DFT results

Task: estimate the r2SCAN+rVV10 with HSE06 band edges result for NaInSe2 (01-12) (R-3m) on a GaAs (111)B (F-43m) substrate, lattice match 3.
Answer: valence band step from GaAs to NaInSe2 -1.24 eV and conduction band step from GaAs to NaInSe2 -0.762 eV

Task: estimate the r2SCAN+rVV10 with HSE06 band edges result for AlF3 (0001) (R-3c) on a SnNb2O6 (001) (C2/c) substrate.
Answer: valence band step from SnNb2O6 to AlF3 -4.95 eV and conduction band step from SnNb2O6 to AlF3 3.31 eV

Q: What does r2SCAN+rVV10 with HSE06 band edges give for ZnGeN2 (010) (Pna21) on a LiB3O5 (210) (Pna21) substrate?
A: The valence band step from LiB3O5 to ZnGeN2 is 2.82 eV and the conduction band step from LiB3O5 to ZnGeN2 is -2.33 eV.

Task: estimate the r2SCAN+rVV10 with HSE06 band edges result for Sr3P2O8 (0001) (R-3m) on an Al2O3 (0001) (R-3c) substrate.
Answer: valence band step from Al2O3 to Sr3P2O8 0.301 eV and conduction band step from Al2O3 to Sr3P2O8 -0.360 eV

Q: What does r2SCAN+rVV10 with HSE06 band edges give for MgAl2O4 (111) (Fd-3m) on a SnO2 (101) (P42/mnm) substrate, lattice match 2?
A: The valence band step from SnO2 to MgAl2O4 is 1.69 eV and the conduction band step from SnO2 to MgAl2O4 is 6.11 eV.

Task: estimate the r2SCAN+rVV10 with HSE06 band edges result for ZnAs2 (100) (P21/c) on a SrTiO3 (100) (Pm-3m) substrate.
Answer: valence band step from SrTiO3 to ZnAs2 2.87 eV and conduction band step from SrTiO3 to ZnAs2 0.413 eV

Task: estimate the r2SCAN+rVV10 with HSE06 band edges result for P-3m1 Cs2PtC2(11-20) on Pca21 ZrO2(100), fit 2.
Answer: valence band step from ZrO2 to Cs2PtC2 3.83 eV and conduction band step from ZrO2 to Cs2PtC2 -0.159 eV

Q: What does r2SCAN+rVV10 with HSE06 band edges give for Bi2Te3 (0001) (R-3m) on a Mg4Nb2O9 (0001) (P-3c1) substrate?
A: The valence band step from Mg4Nb2O9 to Bi2Te3 is 0.923 eV and the conduction band step from Mg4Nb2O9 to Bi2Te3 is -4.06 eV.

Task: estimate the r2SCAN+rVV10 with HSE06 band edges result for Cs2S (001) (Pnma) on an InP (100) (F-43m) substrate.
Answer: valence band step from InP to Cs2S 0.0512 eV and conduction band step from InP to Cs2S 1.89 eV

Q: What does r2SCAN+rVV10 with HSE06 band edges give for AlInN2 (100) (Pmc21) [wurtzite (11-20)] on a Mg2SiO4 (101) (Pnma) substrate?
A: The valence band step from Mg2SiO4 to AlInN2 is 1.61 eV and the conduction band step from Mg2SiO4 to AlInN2 is -2.66 eV.

Q: What does r2SCAN+rVV10 with HSE06 band edges give for Ca2Ge (100) (Pnma) on a KBr (100) (Fm-3m) substrate?
A: The valence band step from KBr to Ca2Ge is 4.46 eV and the conduction band step from KBr to Ca2Ge is -0.365 eV.

Task: estimate the r2SCAN+rVV10 with HSE06 band edges result for I4/mcm SrS2(001) on P42/mnm GeO2(100), fit 2.
Answer: valence band step from GeO2 to SrS2 2.22 eV and conduction band step from GeO2 to SrS2 0.848 eV

Task: estimate the r2SCAN+rVV10 with HSE06 band edges result for CaCd2Sb2 (0001) (P-3m1) on a Li2O (111) (Fm-3m) substrate.
Answer: valence band step from Li2O to CaCd2Sb2 2.30 eV and conduction band step from Li2O to CaCd2Sb2 -3.79 eV

Task: estimate the r2SCAN+rVV10 with HSE06 band edges result for NaF (100) (Fm-3m) on a MoS2 (0001) (P63/mmc) substrate.
Answer: valence band step from MoS2 to NaF -2.74 eV and conduction band step from MoS2 to NaF 4.65 eV

Task: estimate the r2SCAN+rVV10 with HSE06 band edges result for Fm-3m SrTe(100) on P-3m1 Pr2O3(0001) (remark: 4f levels left out).
Answer: valence band step from Pr2O3 to SrTe 2.31 eV and conduction band step from Pr2O3 to SrTe -0.692 eV

Task: estimate the r2SCAN+rVV10 with HSE06 band edges result for YScO3 (100) (Pnma) on a KHgF3 (110) (Pm-3m) substrate.
Answer: valence band step from KHgF3 to YScO3 0.928 eV and conduction band step from KHgF3 to YScO3 5.06 eV